DFT results

KZn4P3 in R-3m, H_i center by DD-RSH-CAM => transition level above valence band (+1/-1) 1.07 eV, transition level below conduction band (+1/-1) 0.35 eV
InAsS3 in Pnma, As_In center by HSE06 (remark: further charges may be stable) => transition level above valence band (+2/+1) 0.16 eV, transition level below conduction band (+2/+1) 1.50 eV, transition level above valence band (+1/0) 0.51 eV, transition level below conduction band (+1/0) 1.15 eV
Mn2TiS6 in P-3m1, (0001) facet, S-terminated, with Mn, S and S beneath by r2SCAN+rVV10 => surface energy 0.17 J/m²
HfZr3S8 in R-3m by r2SCAN+rVV10 => layer electron affinity 5.27 eV, layer thickness between outermost nuclei 2.88 Å, layer strain when freed 0.0 %, layer spacing in the crystal 6.00 Å, shortest contact between layers 3.76 Å